Computed values

ZnNiO3 (0001) surface (#148); HSE06, as a correction to r2SCAN+rVV10; ionisation energy by HSE06: 7.66 eV; electron affinity by HSE06 at the most stable face: 5.07 eV